DFT results

| compound | case | functional | remark | result |
|---|---|---|---|---|
| CH3C(CH2)CH2 adsorbed on Mo/N-terminated β-Mo2N(001) | - | rev-vdW-DF2 | - | sum of net atomic Bader charges over the adsorbate -0.55 e; adsorption-induced work function change at a coverage of one adsorbate per 1.08 nm² -0.29 eV; highest harmonic vibrational frequency of the adsorbate 3082 cm-1 |
| SiH3(NMe2) adsorbed on bare NiSi(010), in the setting Pnma, whose b is the shortest axis | adsorbed as the whole molecule, 0.89 per square nanometre | r²SCAN+rVV10 | the thin slab distorts; the surface is metastable, as it has a lower form | adsorbate charge state from Bader charge analysis (net charge, electron gain negative) -0.23 e; Δφ upon adsorption -1.04 eV |
| BuNH2 adsorbed on diamond(100)-(2×1), with one H on each dimer atom | coverage 0.99 per nm², intact | r²SCAN+rVV10 | - | adsorbate charge state from Bader charge analysis (net charge, electron gain negative) -0.01 e; ΔE_vac on adsorption -0.02 eV |
| adsorbed CNH₂ on Si-terminated C54-TiSi₂(111) | - | rev-vdW-DF2 | - | sum of net atomic Bader charges over the adsorbate -1.76 e; adsorption-induced work function change at a coverage of one adsorbate per 1.36 nm² -0.48 eV; highest harmonic vibrational frequency of the adsorbate 3391 cm-1 |
| CH2CH2OH adsorbed on Mo(110) precovered with 2.7 CH2CHCH2 per nm² | 1.12 nm² cell | rev-vdW-DF2 | - | sum of net atomic Bader charges over the adsorbate -0.53 e; work function shift upon adsorption -0.45 eV; highest harmonic vibrational frequency of the adsorbate 3581 cm-1 |
| NO on bare alpha-Al₂O₃(0001) | adsorbed as the whole molecule, 0.73 per square nanometre | r²SCAN+rVV10 | - | adsorbate charge state from Bader charge analysis (net charge, electron gain negative) -0.09 e; ΔE_vac on adsorption -0.22 eV; adsorbate magnetic moment, Hirshfeld spin analysis, magnitude 0.93 μ_B |
| tricarbonyl(2,3-dimethylbutadiene)ruthenium adsorbed on bare TiN(100) | adsorbed as the whole molecule, 0.86 per square nanometre | r²SCAN+rVV10 | - | adsorbate charge state from Bader charge analysis (net charge, electron gain negative) -1.29 e; Δφ upon adsorption 0.49 eV |
| WCl₅ on an initially clean (111) surface of CoSi₂, topmost layers Si-Co-Si | adsorbed as the whole molecule, 0.91 per square nanometre | r²SCAN+rVV10 | at best metastable, as a reacted form is lower in r2SCAN+rVV10 | adsorbate charge state from Bader charge analysis (net charge, electron gain negative) -1.30 e; Δφ upon adsorption 0.29 eV; adsorbate magnetic moment, Hirshfeld spin analysis, magnitude 1.26 μ_B |
| EtOH adsorbed on bare rutile SnO2(110) | coverage 0.78 per nm², intact | r²SCAN+rVV10 | - | adsorbate charge state from Bader charge analysis (net charge, electron gain negative) 0.08 e; ΔE_vac on adsorption -0.74 eV |
| CH₃NC(CH₃)(O)NCH₃(ads) on Ir(111) | - | rev-vdW-DF2 | - | sum of net atomic Bader charges over the adsorbate -0.67 e; adsorption-induced work function change at a coverage of one adsorbate per 1.03 nm² -1.28 eV; highest harmonic vibrational frequency of the adsorbate 3056 cm-1 |
| Si₀.₅Ge₀.₅(100)-(2×1) with H-capped dimers (one H per dimer atom) and adsorbed O₃ | adsorbed as the whole molecule, 0.82 per square nanometre | r²SCAN+rVV10 | one random arrangement of the alloy; at best metastable, as a reacted form is lower in r2SCAN+rVV10; a bond of the surface opens | adsorbate charge state from Bader charge analysis (net charge, electron gain negative) -1.69 e; ΔE_vac on adsorption 0.37 eV |
| H₂O on the Si(100)-(2×1):F surface, one F on every dimer atom | adsorbed as the whole molecule, 0.85 per square nanometre | r²SCAN+rVV10 | - | adsorbate charge state from Bader charge analysis (net charge, electron gain negative) 0.02 e; ΔE_vac on adsorption -0.43 eV |
| dicobalt hexacarbonyl tert-butylacetylene adsorbed on Ge(100)-(2×1), with one H on each dimer atom | adsorbed as the whole molecule, 0.78 per square nanometre | r²SCAN+rVV10 | - | adsorbate charge state from Bader charge analysis (net charge, electron gain negative) -0.05 e; ΔE_vac on adsorption -0.58 eV |
| SiMe3(NHSiMe3) adsorbed on 4H-SiC(0001), with one H on each top Si atom | adsorbed as the whole molecule, 0.64 per square nanometre | r²SCAN+rVV10 | - | adsorbate charge state from Bader charge analysis (net charge, electron gain negative) -0.01 e; ΔE_vac on adsorption 0.07 eV |
| cyclo[CH(SiI2)CHCHCHCH] adsorbed on Si-terminated NbSi2(10-12) | - | rev-vdW-DF2 | a bond is so stretched that an adsorbate may be little more than its pieces; some starts fell apart, so it may be short-lived | sum of net atomic Bader charges over the adsorbate -1.74 e; adsorption-induced work function change at a coverage of one adsorbate per 1.53 nm² -0.62 eV; highest harmonic vibrational frequency of the adsorbate 3122 cm-1 |
| CH₃COH(ads) on Rh(111) | - | rev-vdW-DF2 | - | sum of net atomic Bader charges over the adsorbate 0.15 e; adsorption-induced work function change at a coverage of one adsorbate per 1.01 nm² -0.54 eV; highest harmonic vibrational frequency of the adsorbate 3162 cm-1 |